DFT results

PET-MAD-S 1.6 (machine-learned potential) run on TaNbCN (R-3m), R-3m order with 38% unlike pairs finished: total energy minus that of the R-3m configuration in which 25% of pairs are unlike = -4.165 meV/atom